First-principles data

r2SCAN gives Ca8CuZn2 (No. 12) a nearest-neighbour bond length d(Ca–Zn) of 3.05 angstrom and a nearest-neighbour bond length d(Ca–Cu) of 3.16 angstrom.

r2SCAN predicts that Ta2Ru6C (No. 225) has a nearest-neighbour bond length d(Ru–C) of 2.01 angstrom and a nearest-neighbour bond length d(Ta–Ru) of 2.78 angstrom.

r2SCAN gives Zr3Pd4Sb4 (Pm) a nearest-neighbour bond length d(Pd–Sb) of 2.61 angstrom and a nearest-neighbour bond length d(Zr–Sb) of 2.83 angstrom.

r2SCAN gives YSc2GeC (No. 123) a nearest-neighbour bond length d(Sc–C) of 2.23 angstrom, a nearest-neighbour bond length d(Y–C) of 2.39 angstrom and a nearest-neighbour bond length d(Y–Ge) of 3.16 angstrom.

r2SCAN+rVV10 predicts that Tl3Sr2US6 (No. 12) has a nearest-neighbour bond length d(U–S) of 2.62 angstrom, a nearest-neighbour bond length d(Sr–S) of 2.96 angstrom and a nearest-neighbour bond length d(Tl–S) of 3.12 angstrom.

r2SCAN gives WFeNiIr (No. 119) a nearest-neighbour bond length d(Ni–Ir) of 2.63 angstrom and a nearest-neighbour bond length d(W–Fe) of 2.63 angstrom.

r2SCAN+U gives GaUBr5 (C2/c) a nearest-neighbour bond length d(U–Br) of 2.72 angstrom and a nearest-neighbour bond length d(Ga–Br) of 2.91 angstrom.

r2SCAN gives UNi2SiC (Cmcm) a nearest-neighbour bond length d(Ni–C) of 1.93 angstrom, a nearest-neighbour bond length d(Ni–Si) of 2.30 angstrom and a nearest-neighbour bond length d(U–C) of 2.47 angstrom.